Simulation summary

Q: What does LDA (VWN) give for a 2D sheet of NbHfSe$_{4}$ [P2/m] (2 layers) (remark: doubtful)?
A: The density of states within about 0.2 eV of the Fermi level is 0.464 states/eV per atom.

Q: What does LDA give for a 2D sheet of TiHfSe$_{2}$Te$_{2}$ [Pm] (1 layer)?
A: The density of states within about 0.2 eV of the Fermi level is 0.315 states/eV per atom.

Task: estimate the r²SCAN result for the In$_{4}$CuAg(100) surface [I422] (6.8 Å film) (remark: doubtful).
Answer: density of states within about 0.2 eV of the Fermi level 0.390 states/eV per atom

Q: What does LDA give for Ce$_{2}$SiGe [Pmn2$_{1}$]?
A: The density of states within about 0.2 eV of the Fermi level is 2.929 states/eV per atom, the spin polarisation near the Fermi level is 36.76 % and the largest spin moment on one atom is 0.351 μB.

Task: estimate the r²SCAN result for the ZrHfN(100) surface [Pmn2$_{1}$] (8.2 Å film).
Answer: density of states within about 0.2 eV of the Fermi level 0.726 states/eV per atom

Q: What does PBEsol give for the TiHfGe$_{2}$(010) surface [Amm2] (7.6 Å film)?
A: The density of states within about 0.2 eV of the Fermi level is 0.769 states/eV per atom.

Q: What does r²SCAN give for the Nb$_{2}$AsP(010) surface [Imm2] (6.9 Å film)?
A: The density of states within about 0.2 eV of the Fermi level is 0.518 states/eV per atom.

Q: What does PW91 give for the Sn$_{4}$Pt(001) surface [Ccce] (9.8 Å film)?
A: The density of states within about 0.2 eV of the Fermi level is 0.518 states/eV per atom.

Q: What does PBEsol give for K2NiF4-type VSr$_{2}$O$_{4}$?
A: The density of states within about 0.2 eV of the Fermi level is 0.337 states/eV per atom, the spin polarisation near the Fermi level is 82.65 % and the largest spin moment on one atom is 0.745 μB.

Task: estimate the LDA (VWN) result for a (110)-oriented film of MnSb$_{4}$ (about 8 Å thick, with Bi for the outermost Sb).
Answer: density of states within about 0.2 eV of the Fermi level 0.660 states/eV per atom, spin polarisation near the Fermi level 6.50 % and largest spin moment on one atom 3.458 μB

Q: What does r²SCAN+rVV10 give for the WCoP(001) surface [Pnma] (13.5 Å film)?
A: The density of states within about 0.2 eV of the Fermi level is 0.626 states/eV per atom.

Q: What does LDA give for the MoW$_{2}$(10$\bar{1}$0) surface [P$\bar{3}$m1] (3.9 Å film)?
A: The density of states within about 0.2 eV of the Fermi level is 1.054 states/eV per atom.

Q: What does PBEsol give for a (10$\bar{1}$0)-oriented film of cobalt metal (Co) (about 11 Å thick, with Rh for the outermost Co)?
A: The density of states within about 0.2 eV of the Fermi level is 1.022 states/eV per atom, the spin polarisation near the Fermi level is -44.33 % and the largest spin moment on one atom is 1.778 μB.

Task: estimate the r²SCAN+rVV10 result for cadmium(II) oxide (CdO) [Fm$\bar{3}$m].
Answer: density of states within about 0.2 eV of the Fermi level 0.061 states/eV per atom

Task: estimate the optB88-vdW result for a 2D sheet of TiSSe [P3m1] (3 layers).
Answer: density of states within about 0.2 eV of the Fermi level 0.228 states/eV per atom

Q: What does PBE give for the rock-salt scandium monoantimonide(001) surface (11.8 Å film)?
A: The density of states within about 0.2 eV of the Fermi level is 0.176 states/eV per atom.